Simulation summary

| Compound | Theory | Remark | Reaction enthalpy at 298 K [kJ/mol] |
|---|---|---|---|
| gas-phase reaction MoI3 → MoI2 + I | r²SCAN-D4//PBE0-D3(BJ) | not checked against measurements | 255.8 |